Simulation summary

According to PBEsol on HSE06 geometries, B on Si's site next to Hf on Si's site in beta-Si3N4 (P63/m) (charge 0, spin 1/2, about Cs symmetry, nucleus: Si with 4 N at 1.73 to 1.75 Å, 3.31 Å from the atom with the most spin, mean of 2 alike) has a net spin on the atom (in its Voronoi cell) of 0.001 electrons.
According to DFT-HSE06, Pt_i in 4H-silicon carbide (4H polytype, charge -1, spin 1/2, about C1 symmetry, nucleus: Si with 4 C at 1.84 to 1.89 Å, 2.98 Å from the atom with the most spin) has a net spin on the atom (in its Voronoi cell) of 0.014 electrons, a net s spin on the atom (in its PAW sphere) of 0.002 electrons, a net p spin on the atom (in its PAW sphere) of 0.004 electrons and a net d spin on the atom (in its PAW sphere) of 0.002 electrons.
At the DFT-HSE06 level, the (S_O–F_O) defect complex in alpha-quartz silica (charge 0, spin 1/2, about C1 symmetry, nucleus: Si with 2 O at 1.62 to 1.64 Å and 1 S at 2.11 Å, with the most spin) (remark: this charge is never the stable one) shows a net spin on the atom (in its Voronoi cell) of 0.592 electrons, a net s spin on the atom (in its PAW sphere) of 0.115 electrons, a net p spin on the atom (in its PAW sphere) of 0.167 electrons and a net d spin on the atom (in its PAW sphere) of 0.014 electrons.
According to r2SCAN on HSE06 geometries, the (Sc_Al–S_N) defect complex in wurtzite aluminum nitride (P6_3mc, no. 186) (charge 0, spin 1/2, about Cs symmetry, nucleus: Al with 4 N at 1.84 to 1.91 Å, 3.1 Å from the atom with the most spin, mean of 2 alike) has a net spin on the atom (in its Voronoi cell) of 0.038 electrons.
According to DD-PBE0 on HSE06 geometries, the (N_O–N_O) defect complex in A-type lanthana (charge +2, spin 1, on the O site with 6 La at a mean 2.73 Å and the O site with 4 La at a mean 2.39 Å, about Cs symmetry, nucleus: La with 6 O at 2.32 to 2.83 Å and 2 N at 2.61 to 2.93 Å, 2.93 Å from the atom with the most spin) has a net spin on the atom (in its Voronoi cell) of 0.033 electrons.
At the PBEsol on HSE06 geometries level, the (Ga_Si–Au_Si) defect complex in diamond cubic silicon (Fd-3m, no. 227) (charge +1, spin 1/2, about Cs symmetry, nucleus: Si with 4 Si at 2.35 to 2.36 Å, 3.75 Å from the atom with the most spin, mean of 2 alike) shows a net spin on the atom (in its Voronoi cell) of 0.028 electrons.
At the r2SCAN on HSE06 geometries level, the (Si_Hf–C_O) defect complex in HfO2 (hafnia) (Pca2_1, no. 29) (charge -1, spin 1/2, on the O site with 4 Hf at a mean 2.18 Å, about C1 symmetry, nucleus: Si with 3 O at 1.68 to 1.74 Å and 1 C at 1.86 Å, part of the defect, 1.86 Å from the atom with the most spin) (remark: this charge is never the stable one; the electron may be partly the host's own) shows a net spin on the atom (in its Voronoi cell) of 0.000 electrons.
According to DFT-HSE06, the (V_O–Si_Y) defect complex in bixbyite yttria (charge +2, spin 1/2, on the Y site with 6 O at a mean 2.28 Å, about C1 symmetry, nucleus: Y with 5 O at 2.19 to 2.41 Å, 4.08 Å from the atom with the most spin) has a net spin on the atom (in its Voronoi cell) of 0.227 electrons, a net s spin on the atom (in its PAW sphere) of 0.016 electrons, a net p spin on the atom (in its PAW sphere) of 0.039 electrons, a net d spin on the atom (in its PAW sphere) of 0.068 electrons and a net f spin on the atom (in its PAW sphere) of 0.002 electrons.
At the PBEsol on HSE06 geometries level, Ti_i in zinc-blende gallium arsenide (charge +2, spin 1, about C3v symmetry, nucleus: Ga with 4 As at 2.36 to 2.53 Å and 1 Ti at 2.71 Å, 2.71 Å from the atom with the most spin) shows a net spin on the atom (in its Voronoi cell) of 0.027 electrons.
According to r2SCAN on HSE06 geometries, Fe on Ga's site next to Hf on Ga's site in β-Ga2O3 (C2/m) (charge +1, spin 5/2, on the Ga site with 6 O at a mean 2.00 Å and the Ga site with 6 O at a mean 2.00 Å, about C1 symmetry, nucleus: Fe with 6 O at 1.92 to 2.18 Å, part of the defect and with the most spin) has a net spin on the atom (in its Voronoi cell) of 4.193 electrons.
At the PBEsol on HSE06 geometries level, the (V_O–W_Hf) defect complex in HfZrO4 (HZO) (Pc, no. 7) (polar orthorhombic phase, Hf and Zr in alternate (001) planes, charge 0, spin 1, on the O site with 2 Hf and 2 Zr at a mean 2.19 Å, about C1 symmetry, nucleus: Zr with 6 O at 2.07 to 2.21 Å, 3.33 Å from the atom with the most spin) shows a net spin on the atom (in its Voronoi cell) of 0.009 electrons.
According to DFT-HSE06, P on Si's site in ZrSiO4 (I41/amd) (charge -2, spin 1/2, about C1 symmetry, nucleus: Si with 4 O at 1.66 to 1.74 Å and 1 P at 2.45 Å, 2.45 Å from the atom with the most spin) (remark: this charge is never the stable one) has a net spin on the atom (in its Voronoi cell) of 0.037 electrons, a net s spin on the atom (in its PAW sphere) of 0.004 electrons, a net p spin on the atom (in its PAW sphere) of 0.011 electrons and a net d spin on the atom (in its PAW sphere) of 0.005 electrons.